DFT results

HSE06 on r2SCAN geometries gives an In atom (bonded to 6 O; to 5 O without the defect; 3.87 Å from the defect) at an O vacancy (charge +2; the missing O was bonded to 1 In, 2 Ga and 1 Zn; nearest metals In at 2.3 Å, Zn at 2.3 Å, Ga at 2.4 Å, Ga at 2.7 Å and Ga at 2.9 Å) in non-crystalline InGaZnO4 (remark: such values missed their lab check, which had only other elements; a learned potential made the glass; includes a lasting rearrangement of the glass) a ¹¹⁵In NMR quadrupolar coupling parameter C_Q of -199 MHz. HSE06 on r2SCAN geometries gives an In atom (bonded to 5 O; 2.36 Å from the defect) at an O vacancy (charge +2; the missing O was bonded to 1 In, 1 Ga and 2 Zn; nearest metals Zn at 1.9 Å, In at 2.4 Å, Zn at 2.8 Å, Ga at 2.8 Å and Ga at 3.6 Å) in amorphous InGaZnO_x (In/Ga/Zn molar ratio 2/1/1) (remark: such values missed their lab check, which had only other elements; a learned potential made the glass; includes a lasting rearrangement of the glass; the sign means little, as η is near 1) a ¹¹⁵In NMR quadrupolar coupling parameter C_Q of 266 MHz. r2SCAN meta-GGA gives an In atom (bonded to 6 O; 3.65 Å from the defect) at an O vacancy holding two H (charge 0; as two H on metals; the missing O was bonded to 4 In; nearest metals In at 1.8 Å, In at 2.4 Å, In at 2.5 Å, In at 3.1 Å and In at 3.7 Å) in amorphous In2O3 (remark: such values missed their lab check, which had only other elements; a learned potential made the glass) a ¹¹⁵In NMR quadrupolar coupling parameter C_Q of 270 MHz and an electric field gradient asymmetry parameter of 0.61. LAK on r2SCAN geometries predicts that an In atom (bonded to 6 O; 3.64 Å from the defect) at interstitial H (charge +1; as a hydroxyl; nearest metals Ga at 2.5 Å, In at 2.7 Å, Ga at 2.9 Å, Ga at 3.2 Å and In at 3.2 Å) in amorphous In-Ga oxide (In:Ga = 3:1) (remark: such values missed their lab check, which had only other elements; a learned potential made the glass) has a ¹¹⁵In NMR quadrupolar coupling parameter C_Q of 122 MHz. r2SCAN meta-GGA predicts that an In atom (bonded to 5 O at 2.06 to 2.24 Å) in amorphous InGaZnO_x (In/Ga/Zn molar ratio 3/1/1) (undefected host, quenched structure no. 1) (remark: such values missed their lab check, which had only other elements; a learned potential made the glass) has a ¹¹⁵In NMR quadrupolar coupling parameter C_Q of 113 MHz and an electric field gradient asymmetry parameter of 0.59. HSE06 on r2SCAN geometries predicts that an In atom (bonded to 6 O at 2.09 to 2.28 Å) in amorphous In-Ga oxide (In:Ga = 1:2) (defect-free, quenched sample 2) (remark: such values missed their lab check, which had only other elements; a learned potential made the glass) has a ¹¹⁵In NMR quadrupolar coupling parameter C_Q of 194 MHz. r2SCAN meta-GGA gives an In atom (bonded to 5 O; 2.07 Å from the defect) at an O vacancy (charge +2; the missing O was bonded to 4 In; nearest metals In at 2.1 Å, In at 2.3 Å, In at 2.6 Å, In at 2.7 Å and Zn at 3.0 Å) in a-InZnO (In:Zn = 1:1) (remark: such values missed their lab check, which had only other elements; a learned potential made the glass; includes a lasting rearrangement of the glass) a ¹¹⁵In NMR quadrupolar coupling parameter C_Q of -297 MHz and an electric field gradient asymmetry parameter of 0.66. r2SCAN meta-GGA predicts that an In atom (neighbours O at 2.06, 2.14, 2.22 and 2.28 Å; H at 1.77 Å; nearest metal Zn at 3.04 Å; 1.77 Å from the defect) at an O vacancy holding two H (charge 0; as two H on metals; the missing O was bonded to 3 In and 1 Zn; nearest metals In at 2.1 Å, Zn at 2.1 Å, In at 2.2 Å, In at 2.6 Å and Zn at 2.9 Å) in a-InZnO (In:Zn = 1:3) (remark: such values missed their lab check, which had only other elements; a learned potential made the glass) has a ¹¹⁵In NMR quadrupolar coupling parameter C_Q of -283 MHz and an electric field gradient asymmetry parameter of 0.68. HSE06 on r2SCAN geometries predicts that an In atom (bonded to 5 O; 3.57 Å from the defect) at interstitial H (charge +1; as a hydroxyl; nearest metals In at 2.4 Å, In at 2.5 Å, In at 2.6 Å, In at 2.8 Å and In at 3.3 Å) in a-InZnO (In:Zn = 5:1) (remark: such values missed their lab check, which had only other elements; a learned potential made the glass) has a ¹¹⁵In NMR quadrupolar coupling parameter C_Q of 274 MHz. LAK on r2SCAN geometries predicts that an In atom (bonded to 6 O; 3.81 Å from the defect) at interstitial H (charge -1; as a hydroxyl; nearest metals Zn at 2.3 Å, Ga at 2.5 Å, In at 2.5 Å, Zn at 2.7 Å and Ga at 2.8 Å) in amorphous In-Ga-Zn oxide (In:Ga:Zn = 4:1:1) (remark: such values missed their lab check, which had only other elements; a learned potential made the glass; it may ionize in a larger cell; metals trap two of the electrons, and in HSE06 such forms are almost never as stable as charge +1) has a ¹¹⁵In NMR quadrupolar coupling parameter C_Q of -173 MHz. r2SCAN with semicore states predicts that an In atom (bonded to 5 O at 2.08 to 2.19 Å) in amorphous InGaZnO_x (In/Ga/Zn molar ratio 3/2/1) (undefected host, quenched structure no. 1) (remark: such values missed their lab check, which had only other elements; a learned potential made the glass) has a ¹¹⁵In NMR quadrupolar coupling parameter C_Q of 206 MHz. LAK on r2SCAN geometries predicts that an In atom (bonded to 5 O; 3.98 Å from the defect) at an O vacancy (charge +2; the missing O was bonded to 4 Zn; nearest metals Zn at 2.2 Å, Zn at 2.3 Å, Zn at 2.5 Å, Zn at 2.6 Å and Zn at 2.7 Å) in amorphous InGaZnO_x (In/Ga/Zn molar ratio 1/3/6) (remark: such values missed their lab check, which had only other elements; a learned potential made the glass) has a ¹¹⁵In NMR quadrupolar coupling parameter C_Q of -264 MHz. HSE06 on r2SCAN geometries gives an In atom (bonded to 5 O; 2.98 Å from the defect) at interstitial H (charge +1; as a hydroxyl; nearest metals Zn at 2.4 Å, In at 2.5 Å, In at 2.7 Å, Ga at 3.0 Å and In at 3.0 Å) in amorphous InGaZnO_x (In/Ga/Zn molar ratio 3/1/2) (remark: such values missed their lab check, which had only other elements; a learned potential made the glass) a ¹¹⁵In NMR quadrupolar coupling parameter C_Q of -198 MHz. LAK on r2SCAN geometries predicts that an In atom (bonded to 5 O; to 6 O without the defect; 2.30 Å from the defect) at an O vacancy (charge +2; the missing O was bonded to 1 In and 2 Ga; nearest metals Ga at 2.2 Å, In at 2.3 Å, Ga at 2.4 Å, Ga at 3.4 Å and Zn at 3.5 Å) in amorphous InGaZnO_x (In/Ga/Zn molar ratio 2/3/1) (remark: such values missed their lab check, which had only other elements; a learned potential made the glass) has a ¹¹⁵In NMR quadrupolar coupling parameter C_Q of 290 MHz. HSE06 on r2SCAN geometries gives an In atom (bonded to 5 O; 2.60 Å from the defect) at interstitial H (charge -1; as a hydroxyl; nearest metals Zn at 2.3 Å, Ga at 2.4 Å, In at 2.6 Å, In at 2.6 Å and In at 2.9 Å) in amorphous InGaZnO_x (In/Ga/Zn molar ratio 10/1/1) (remark: such values missed their lab check, which had only other elements; a learned potential made the glass; it may ionize in a larger cell; metals trap two of the electrons, and in HSE06 such forms are almost never as stable as charge +1; includes a lasting rearrangement of the glass) a ¹¹⁵In NMR quadrupolar coupling parameter C_Q of -178 MHz. HSE06 on r2SCAN geometries gives an In atom (bonded to 5 O; 3.89 Å from the defect) at an O vacancy holding one H (charge +1; as H on metal; the missing O was bonded to 3 In; nearest metals In at 2.0 Å, In at 2.2 Å, In at 2.5 Å, Ga at 3.4 Å and In at 3.4 Å) in a-InGaO (In:Ga = 1:1) (remark: such values missed their lab check, which had only other elements; a learned potential made the glass) a ¹¹⁵In NMR quadrupolar coupling parameter C_Q of 236 MHz. HSE06 on r2SCAN geometries gives an In atom (bonded to 6 O; 2.91 Å from the defect) at interstitial H (charge -1; as a hydroxyl; nearest metals Ga at 2.3 Å, In at 2.4 Å, Zn at 2.7 Å, In at 2.7 Å and Zn at 2.8 Å) in amorphous InGaZnO_x (In/Ga/Zn molar ratio 2/1/2) (remark: such values missed their lab check, which had only other elements; a learned potential made the glass; it may ionize in a larger cell; metals trap two of the electrons, and in HSE06 such forms are almost never as stable as charge +1) a ¹¹⁵In NMR quadrupolar coupling parameter C_Q of 124 MHz. r2SCAN meta-GGA predicts that an In atom (bonded to 5 O; to 6 O without the defect; 2.72 Å from the defect) at an O vacancy (charge +2; the missing O was bonded to 2 In, 1 Ga and 1 Zn; nearest metals In at 2.0 Å, Zn at 2.3 Å, Ga at 2.3 Å, In at 2.7 Å and In at 3.4 Å) in amorphous In-Ga-Zn oxide (In:Ga:Zn = 4:2:3) (remark: such values missed their lab check, which had only other elements; a learned potential made the glass; the structure isn't a minimum in HSE06) has a ¹¹⁵In NMR quadrupolar coupling parameter C_Q of 302 MHz and an electric field gradient asymmetry parameter of 0.33. r2SCAN with semicore states predicts that an In atom (bonded to 6 O at 2.17 to 2.49 Å) in amorphous InGaZnO_x (In/Ga/Zn molar ratio 5/1/3) (undefected host, quenched structure no. 2) (remark: such values missed their lab check, which had only other elements; a learned potential made the glass) has a ¹¹⁵In NMR quadrupolar coupling parameter C_Q of 232 MHz. r2SCAN meta-GGA gives an In atom (bonded to 5 O; 3.76 Å from the defect) at an O vacancy (charge 0; the missing O was bonded to 1 In and 3 Zn; nearest metals In at 1.5 Å, Zn at 1.5 Å, Zn at 2.4 Å, Zn at 2.9 Å and In at 3.5 Å) in amorphous InGaZnO_x (In/Ga/Zn molar ratio 5/1/6) (remark: such values missed their lab check, which had only other elements; a learned potential made the glass; it may ionize in a larger cell) a ¹¹⁵In NMR quadrupolar coupling parameter C_Q of 77 MHz and an electric field gradient asymmetry parameter of 0.81.